When the reaction Hf(NMe2)4 → C8H23HfN4* + H* (by C-H scission; Hf(NMe2)4 = tetrakis(dimethylamido)hafnium) at a full inhibitor layer of aniline (bound by aniline → C6H6N* + H*; 4.5 per nm²), less one molecule per cell, on clean C54-TiSi$_{2}$(001) surface (1.57 nm² cell, gas at 10 Pa) is calculated with transition-state theory on rev-vdW-DF2//r²SCAN+rVV10 (remark: not checked against measurements; assumes that the H is carried off; other bonds change too; the inhibitors move aside, over an unknown barrier; the slab has a lower form; with estimated vibrations), the log10 of the net rate per site in s⁻¹, ignoring competing reactions (150 °C) is -22.3, the log10 of the net rate per site in s⁻¹, ignoring competing reactions (250 °C) is -19.4 and the log10 of the net rate per site in s⁻¹, ignoring competing reactions (350 °C) is -17.4.

When a surface O atom (bonded to H and Al; accepting an H bond from O; level with the surface's top heavy atom; one of 5 alike) of hydroxyl-covered α-Al$_{2}$O$_{3}$(1$\bar{1}$02) bearing 4.1 bridging and 4.1 terminal OH per nm² is calculated with r²SCAN on r²SCAN+rVV10 geometries, the Bader charge of O (ground state) is -1.42 e and the Bader charge of O (with the core hole, counting its charge) is -0.82 e.

When CpH adsorbed on Si-terminated TaSi2(10-12) is calculated with optB88-vdW//rev-vdW-DF2 (remark: the same calculation in rev-vdW-DF2 missed its lab check), the adsorption energy (negative if bound) is -1.24 eV and the formation energy (against CH4(g) and H2(g)) is 4.74 eV.

When the reaction SiH4(g) → SiH3* + H* (dissociative adsorption) at the two atoms of one dimer (bare Ge and bare Ge) on H/Ge(001)-(2×1), H-covered everywhere but the reaction site (2.56 nm² cell) is calculated with transition-state theory on HSE06-D3(BJ)//r²SCAN+rVV10 (remark: r2SCAN+rVV10 missed its lab check on barriers), the log10 of the rate of crossing the barrier in s⁻¹ (from the gas at 1 Torr, per free site, 300 °C) is 1.3, the log10 of the rate of crossing the barrier in s⁻¹ (from the gas at 1 Torr, per free site, 400 °C) is 1.6, the log10 of the rate of crossing the barrier in s⁻¹ (from the gas at 1 Torr, per free site, 500 °C) is 1.9, the log10 of the rate constant of crossing the barrier in s⁻¹ (from the adsorbed state, 300 °C) is 7.0, the log10 of the rate constant of crossing the barrier in s⁻¹ (from the adsorbed state, 400 °C) is 7.8 and the log10 of the rate constant of crossing the barrier in s⁻¹ (from the adsorbed state, 500 °C) is 8.4.